First-principles data

formula  space group  system  functional  remark  result
monoclinic CsLaTi2O6  C2/m, no. 12  -  SevenNet-0 (machine-learned potential)  -  K0 87 GPa
trigonal Sr2CaSe3  P-3m1, no. 164  -  SOGGA  -  Debye temperature from elastic constants 284.9 K
tetragonal ScAl5N6  P-4m2, no. 115  -  PET-MAD-S 1.6 (machine-learned potential)  -  Hill-averaged shear modulus GH 98.08 GPa; polycrystalline Young's modulus (Hill) 250.1 GPa; elastic stiffness constant C11 376.6 GPa; elastic stiffness constant C12 37.22 GPa; elastic stiffness constant C13 141.5 GPa; elastic stiffness constant C33 272.1 GPa
trigonal Li3YAs2  P-3m1, no. 164  -  r2SCAN  -  volume 17.5 Å^3/atom
monoclinic CoAuBi3  P21/m, no. 11  -1% biaxial strain in the (001) plane  PBEsol  without LO-TO splitting  highest optical phonon frequency at Γ 244 1/cm
cubic PtCu  Pm-3m, no. 221  -  LDA  -  volume 12.9 Å^3/atom
rhombohedral Al7AsSb6  R3m, no. 160  -  r2SCAN  without LO-TO splitting  highest optical phonon frequency at Γ 359 1/cm
Na2CaSnBr6  R3  -  PBEsol  -  lowest optical-branch frequency at the BZ center (negative for an imaginary mode) 44.47 1/cm; ⟨ε∞⟩ 3.765; directionally averaged long-wavelength refractive index 1.940; refractive index difference ne − no 0.006
ZnSnF6  Fm-3m  -  PBEsol+D3(BJ)-ATM  -  electron effective mass 0.43 m_e
triclinic ZnIn2S2Se2  P1, no. 1  at 6 GPa  PBEsol  -  volume 22.0 Å^3/atom
orthorhombic Rh2Sn3Ge  Fmm2, no. 42  -  PBEsol  -  K0 131 GPa
Sr2AgSb  R-3m  -  PET-OMat-S (machine-learned potential)  -  Hill-averaged shear modulus GH 20.37 GPa; polycrystalline Young's modulus (Hill) 50.49 GPa; elastic stiffness constant C11 58.41 GPa; elastic stiffness constant C12 18.11 GPa; elastic stiffness constant C13 20.33 GPa; elastic stiffness constant C33 56.47 GPa